Calculated properties

Calculations on DyV8O12 [C2/c] with r2SCAN+U (remark: 4f moments left out; the magnetic order is undecided) yield a max. atomic moment of 2.05 μB and a saturation magnetisation μ_0M_s of 0.25 T.

With r²SCAN, we obtain for Be26Si3P16 [C222] a formation energy per atom of -0.2 eV/atom.

Calculations on Fe6BaO10 [F23] with r2SCAN+U yield a magnetisation with non-collinear order allowed of 0.00 T and a net magnetic moment per magnetic atom with unconstrained spin directions of 0.00 μB.

With r²SCAN, we obtain for Sn6Ge [P-1] a formation energy per atom of 0.0 eV/atom.

Calculations on AgMoBaP3 [Pc] with r²SCAN yield a formation energy per atom of -0.7 eV/atom.

With r2SCAN+DMFT at 600 K with a fixed double counting, we obtain for KTiC2N4 [P-3m1] (double counting: fixed, bands: r2scan, kelvin: 600) a DMFT magnetic-ion character of the band-edge states (lesser of the two edge values, 0 if there is no gap or a broad band defines it) of 89 %.

With r2SCAN+rVV10, we obtain for the (1 0 2) face of defect chalcopyrite Ga2HgSe4 [I-4] a surface formation energy of 0.6 J/m^2.

Calculations on Mo2Hf2N [P3] with r²SCAN yield an average volume per atom of 16 Å³ per atom.

Calculations on Mg2GeS4 [Pnma] with r2SCANh yield a calculated band gap E_g of 3.5 eV.

With r²SCAN, we obtain for In2Mn3Cr3 [P-4m2] a formation energy per atom of 0.0 eV/atom.

Calculations on MnMo2TaC2 [Pc] with r²SCAN yield a magnetization M of 0.4 Bohr magnetons per atom.

With r²SCAN, we obtain for LiB2C5N [Amm2] a density of 2.15 g/cm³, an energy relative to competing phases of 66 meV atom⁻¹ and a cohesive energy E_c of 6.70 eV/atom.

Calculations on the (10-11) face of CoFe2Mn2 [R3m] with r²SCAN yield a surface formation energy of 2.1 J/m^2.

Calculations on W2BaTe5 [P-1] with r²SCAN yield a density of 7.52 g/cm³, a cohesive energy E_c of 4.20 eV/atom and a D(E_F) of 0.196 per eV per atom.

Calculations on La2TbTiO6 [P-62m] with r2SCAN+U yield a density of 6.07 g/cm³ and an energy relative to competing phases of 65 meV atom⁻¹.

With r2SCAN+rVV10, we obtain for Cu3Mg3MnO8 [C2/m] an average volume per atom of 10 Å³ per atom.

With HSE06, we obtain for ZnMgSe2 [R3m] an average volume per atom of 25 Å³ per atom.

With r²SCAN, we obtain for Mn3C [P6322] a modulus of rigidity of 75 GPa and a tensile modulus of 174 GPa.

Calculations on Fe6Sr4O12Te [I-43m] with r²SCAN yield an average volume per atom of 20 Å³ per atom.

With r2SCAN+rVV10, we obtain for Cu2SeO6 [P-1] a density of 4.45 g/cm³, an energy relative to competing phases of 48 meV atom⁻¹ and a cohesive energy E_c of 3.75 eV/atom.

Calculations on ZrScYO5 [P-1] with r²SCAN yield an average volume per atom of 13 Å³ per atom.

With r²SCAN, we obtain for La3B2 [Pm] a formation energy per atom of -0.2 eV/atom.

Calculations on the (1 1 0) face of MgTe [I-43m] with r2SCAN+rVV10 yield a surface formation energy of 0.3 J/m^2.

Experimentally, Ge (Fd-3m) has a shear modulus of 54.6 GPa and a Young's modulus of 141 GPa (orientation average). Calculations on Ge [P2_1] with r²SCAN yield a modulus of rigidity of 55 GPa and a tensile modulus of 128 GPa.

With OFR2, we obtain for Mn3Ni [Pm-3m] a max. atomic moment of 2.48 μB, a saturation magnetisation μ_0M_s of 0.29 T, an abs((N_↑ − N_↓)/(N_↑ + N_↓)) at E_F of 7 % and a ferromagnetic stabilization energy relative to the lowest competing magnetic order of -163 meV per magnetic atom.

With r²SCAN, we obtain for CaBaS2 [C2/m] a calculated minimum direct band gap of 2.43 eV.

With r²SCAN, we obtain for Ti3MgO4N2 [P1] a bulk elastic modulus of 201 GPa.

With r²SCAN, we obtain for Sc7N [P-3m1] a formation energy per atom of -0.5 eV/atom.

Calculations on pseudobrookite-type TiGa2O5 with r²SCAN yield a density of 5.00 g/cm³ and a cohesive energy E_c of 5.58 eV/atom.

Calculations on Co2Sr3O5Br2 [Cmce] with HSE06+D3 yield a max. atomic moment of 2.88 μB, a saturation magnetisation μ_0M_s of 0.00 T and a ferromagnetic stabilization energy relative to the lowest competing magnetic order of -262 meV per magnetic atom.

Measurements on Ge2Sb2Te5 (P-3m1) find a density of 6.35 g/cm³ (trigonal, single crystal, X-ray density). With r2SCAN+D4, we obtain for trigonal Ge2Sb2Te5 a density of 6.30 g/cm³ and an energy relative to competing phases of 24 meV atom⁻¹.

Calculations on ZrTi2Ni3As [Cmmm] with r²SCAN yield a density of 7.12 g/cm³, an energy relative to competing phases of 202 meV atom⁻¹, a cohesive energy E_c of 5.09 eV/atom and a D(E_F) of 0.78 per eV per atom.